DFT results

formula & symmetry & system & method & remark & result \\
\hline
clean Ge(001)-2×1 & - & reaction Si3H8(g) → SiH(SiH3)2* + H* (dissociative adsorption; SiH(SiH3)2 goes to the Sn atom and H to the Ge atom) at neighbouring atoms of two dimers in one row (bare Ge and bare Sn), 2.56 nm² cell & transition-state theory on r2SCAN+rVV10 & this method missed its lab check on barriers; a state with two lone dangling bonds may have a lower, spin-polarized form & log10 of the rate of crossing the barrier in s⁻¹ (from the gas at 1 Torr, per free site, 300 °C) 0.6; log10 of the rate of crossing the barrier in s⁻¹ (from the gas at 1 Torr, per free site, 400 °C) 0.6; log10 of the rate of crossing the barrier in s⁻¹ (from the gas at 1 Torr, per free site, 500 °C) 0.6; log10 of the rate constant of crossing the barrier in s⁻¹ (from the adsorbed state, 300 °C) 7.0; log10 of the rate constant of crossing the barrier in s⁻¹ (from the adsorbed state, 400 °C) 7.9; log10 of the rate constant of crossing the barrier in s⁻¹ (from the adsorbed state, 500 °C) 8.6 \\
I2 adsorbed on Si-terminated MnP-type RhSi(011) (axes b < a < c) precovered with 17.7 F per nm² & - & 1.58 nm² cell & optB88-vdW//rev-vdW-DF2 & the same calculation in rev-vdW-DF2 missed its lab check on clean surfaces; the surface itself rearranges; an adsorbed state may be short-lived; only a state on top of the layer, and a chemisorbed one may have been missed; the layer has a lower arrangement that the search missed; may include a further rebuilding of the surface & adsorption energy (negative if bound) -0.51 eV \\
amorphous Ga-Zn-O with Ga:Zn = 1:1 & - & Zn atom (bonded to 4 O; 3.96 Å from the defect) at an O vacancy (charge 0; the missing O was bonded to 2 Ga and 2 Zn; nearest metals Ga at 1.2 Å, Ga at 1.6 Å, Zn at 2.4 Å, Zn at 2.4 Å and Zn at 3.4 Å) & LAK on r2SCAN geometries & such values missed their lab check; a learned potential made the glass & quadrupole coupling C_Q of ⁶⁷Zn 29.5 MHz \\
diamond (carbon) & - & Be substitutional, charge +1, spin 3/2, about Td symmetry, nucleus: C with 3 C at 1.51 Å and 1 Be at 1.70 Å, 1.7 Å from the atom with the most spin, mean of 4 alike & r2SCAN on HSE06 geometries & - & net spin on the atom (in its Voronoi cell) 0.247 electrons \\
oxygen vacancy in amorphous In–W–O (In:W = 14:1) & - & site-averaged value & DD-PBE0 & a learned potential made the glass; not checked against measurements & lowest single-hop barrier (charge +2, the vacancy moves) 0.60 eV \\
the gas-phase ligand exchange PtH(CH3)(cod) + SiH4 → PtH2(cod) + SiH3CH3 & - & cod: 1,5-cyclooctadiene & PW6B95-D3(BJ)//ωB97X-D3(BJ) & not checked against measurements & reaction enthalpy at 298 K -40.3 kJ/mol \\
silicon dangling bond back-bonded to three carbon atoms near the interface of SiO$_{2}$ with the (11$\bar{2}$0) face of 4H-SiC & - & 0.8 Å into the 4H-SiC from interface 1, total charge +1, reaction: Si-H + H on an anion → bare Si + H2 & HISS & one path at one site in one model; the H2 is bound to the site; the same calculation in HSE06 missed its lab check & forward barrier 1.03 eV; reverse barrier 0.14 eV; reaction energy (final less initial state) 0.89 eV \\
wurtzite gallium nitride & P6$_{3}$mc, No. 186 & Mg dopant on a Ga site paired with a S dopant on a N site, charge 0, atom: Ga with 3 N at 1.91 to 1.92 Å and 1 S at 2.23 Å, 2.2 Å from the defect & r2SCAN meta-GGA & - & Bader charge of Ga (ground state) 1.55 e; change in the Bader charge of Ga (from the perfect crystal) -0.06 e \\
Si2Cl6 adsorbed on Si-terminated NbSi2(10-12) precovered with 5.2 I per nm² & - & 1.53 nm² cell & rev-vdW-DF2 & - & net Bader charge on the adsorbate -0.04 e; work function change on adsorption -0.11 eV; highest harmonic wavenumber of the adsorbate 591 cm-1 \\
the aqueous conversion of [RuO2(C6H6O7)(H2O)] (trigonal bipyramidal, triplet, ligand bound by 1 alcohol O and 1 carboxyl O, protonated at carboxyl O ×2) to [RuO(C6H6O7)(OH)2(H2O)] (octahedral, singlet, ligand bound by 1 alcohol O and 1 carboxyl O, protonated at carboxyl O ×2) & - & balanced by liquid water; ligand, in any protonation state: citrate & ωB97M-V/SMD//B3LYP-D4 with no outer waters & not checked against measurements & standard Gibbs energy change at 25 °C 18.6 kJ/mol \\
germanium vacancy close to the interface between SiO$_{2}$ and Si$_{0.5}$Ge$_{0.5}$(001) strained to the Si lattice constant & - & 3.7 angstroms inside the Si$_{0.5}$Ge$_{0.5}$ from interface 1, at a site with 1 Ge and 3 Si bonds & HSE06 hybrid DFT & one site in one model; this method missed its lab check & transition level above valence band of Si0.5Ge0.5 (0/-1) 0.57 eV; transition level below conduction band of Si0.5Ge0.5 (0/-1) 0.16 eV; transition level above valence band of amorphous SiO2 (0/-1) 4.55 eV; transition level below conduction band of amorphous SiO2 (0/-1) 2.92 eV; transition level above valence band of Si0.5Ge0.5 (-1/-2) 0.72 eV; transition level below conduction band of Si0.5Ge0.5 (-1/-2) 0.02 eV \\
a regular Si-Si bond with added H and OH near the interface of Si4O5N2 on Si(001) & - & 1.0 Å into the Si from interface 1 & r2SCAN meta-GGA & one site in one model; this method missed its lab check & Si-H bond length (charge state 0) 1.499 Å; harmonic Si-H stretch wavenumber (charge state 0) 2125 cm-1; anharmonic Si-H stretch wavenumber (charge state 0) 2051 cm-1; harmonic Si-D stretch wavenumber (charge state 0) 1529 cm-1; anharmonic Si-D stretch wavenumber (charge state 0) 1490 cm-1 \\
InGaZnO$_{4}$ (amorphous, 6.9 surface OH per nm²) & - & surface Ga atom (bonded to 3 O, and to N of the adsorbate; 1.0 Å below the adsorbate-free surface's top heavy atom) beside the adsorbed product of the step O-H* + O-Zr(NMe2)3* → (O)2Zr(NMe2)2* + HNMe2 (earlier: Zr(NMe2)4 binds at O-H and loses NMe2 as HNMe2), 0.86 nm⁻² coverage & PBEsol ΔSCF on r2SCAN+rVV10 geometries & its lab check passed, but had no case like this; one small patch, and a learned potential made the glass; the surface is metastable, as it has a lower form; its calibration, in a metal, may not carry over; the product may have lower forms & core-level Ga 2p3/2 binding energy (from the vacuum level of the adsorbate-free surface, calibrated to one measured line) 1121.89 eV \\
a-In–Ga–Zn–O with cation ratio In:Ga:Zn = 2:1:2 & - & H atom (of a hydroxyl; nearest O at 0.974 and 2.15 Å; its O has Zn at 1.97 Å (which has 4 O), In at 2.10 Å (5 O)) at an O vacancy holding two H (charge +2; as one H on metal and a hydroxyl; the missing O was bonded to 3 In and 1 Zn; nearest metals Zn at 1.9 Å, In at 2.1 Å, In at 2.2 Å, Ga at 3.7 Å and In at 3.8 Å) & LAK on r2SCAN geometries & such values missed their lab check, which had only other elements; a learned potential made the glass & quadrupole coupling C_Q of ²H 0.274 MHz; field-gradient asymmetry η 0.07 \\
ALD surface step Si$_{2}$H$_{6}$* + F* → SiH$_{3}$SiH$_{2}$* + HF* on Mo(110) with 7.1 nm⁻² of preadsorbed F & - & 1.12 nm² surface supercell & harmonic transition-state theory on rev-vdW-DF2 & this method missed its lab check on clean surfaces' barriers; the layer rearranges into a higher form than its reference, and a lower one may exist; an adsorbate has partly split; an adsorbed state may be short-lived; it may split as it lands; the barrier may be far too high, as the path may not begin at the reactant's lowest pose & log10 of the forward rate constant in s⁻¹ (200 °C, per site at unit coverages) -14.2; log10 of the forward rate constant in s⁻¹ (300 °C, per site at unit coverages) -9.4; log10 of the forward rate constant in s⁻¹ (400 °C, per site at unit coverages) -6.0 \\
BP (F-43m) with Cd on 3.12% of the B sites (1.3×10²¹ cm⁻³) & - & periodic array of neutral dopants, at the undoped r2SCAN lattice, no spin-orbit coupling & r2SCAN meta-GGA & not checked against measurements; its carriers are neither clearly free nor bound & shift of the conduction band edge on doping (aligned at the host's cores) 0.074 eV; spectral weight kept by the conduction band edge 93 %; share of the conduction band edge on Cd 2.1 % \\